1. CH2CHC(O)CHCCC adsorbed on Ir(211): rev-vdW-DF2 shortest C–Ir bond length between adsorbate and surface 1.94 Å, shortest O–Ir bond length between adsorbate and surface 2.05 Å, d_max(C-C) within the adsorbate 1.47 Å, C–O bond distance in the adsorbate 1.30 Å